crystal  space group  functional  result  experiment
LiGaSiTe4  I-4, no. 82  r2SCAN+rVV10  density 4.85 g/cm³; E_coh 3.18 eV/atom  -
Ho3Mg2P4  R-3m, no. 166  DFT (r2SCAN)  density 5.82 g/cm³; energy relative to competing phases 9 meV/atom; D(EF) 0.13 per eV per atom  -
AgIn2Te3I  P1, no. 1  r2SCAN+rVV10  density 5.67 g/cm³; energy relative to competing phases 39 meV/atom; E_coh 2.86 eV/atom  -
AgPbBr3  R3c, no. 161  r2SCAN+rVV10  density 5.92 g/cm³; energy relative to competing phases 36 meV/atom; E_coh 2.91 eV/atom  -
CuInSnTe4  I-4, no. 82  r2SCAN+rVV10  density 5.87 g/cm³; energy relative to competing phases 12 meV/atom; E_coh 3.16 eV/atom  -
LiSnI3  R-3, no. 148  optB86b-vdW  density 4.69 g/cm³  -
BaZnSb2  P4/nmm, no. 129  r2SCAN+rVV10  density 6.23 g/cm³; energy relative to competing phases 6 meV/atom; E_coh 3.13 eV/atom; D(EF) 0.10 per eV per atom  BaZnSb2 (SrZnBi2 type, I4/mmm): density = 6.12 g/cm³ (single crystal, X-ray density, X-ray diffraction)
K3Cu4S4  C2/m  r2SCAN+rVV10  density 3.66 g/cm³; energy relative to competing phases -30 meV/atom; E_coh 3.68 eV/atom; D(EF) 0.35 per eV per atom  -
K3InSbAs  Pmc21, no. 26  DFT (r2SCAN)  density 3.66 g/cm³; energy relative to competing phases 32 meV/atom; E_coh 2.30 eV/atom  -
LaNi2Rh2Ge  Cmmm, no. 65  DFT (r2SCAN)  density 9.36 g/cm³; energy relative to competing phases 30 meV/atom; E_coh 5.26 eV/atom; D(EF) 0.58 per eV per atom  -
post-perovskite NaCoF3  -  DFT (PBEsol)  density 4.09 g/cm³  -
Pd2GaAl2  P-3m1, no. 164  DFT (PBE)  density 6.81 g/cm³; energy relative to competing phases 48 meV/atom; E_coh 4.06 eV/atom; D(EF) 0.25 per eV per atom  -
Heusler Co2MnSb  Fm-3m  DFT (r2SCAN)  density 9.18 g/cm³; energy relative to competing phases -22 meV/atom; E_coh 3.97 eV/atom  -
Ca3Sn4Te7  R3, no. 146  r2SCAN+rVV10  density 5.48 g/cm³; energy relative to competing phases 34 meV/atom; E_coh 3.67 eV/atom  -
Sr2Cd3P  P-3m1, no. 164  DFT (r2SCAN)  density 4.95 g/cm³; energy relative to competing phases 88 meV/atom; E_coh 2.28 eV/atom; D(EF) 0.34 per eV per atom  -
CuIn  P213  DFT (r2SCAN)  density 8.60 g/cm³; E_coh 3.04 eV/atom; D(EF) 0.158 per eV per atom  -